Simulation summary

With DFT (LDA), we obtain for the (110) facet of NaSi$_2$N$_3$ (Cmc2$_1$) (14.3 Å slab) an electron affinity χ of 1.56 eV.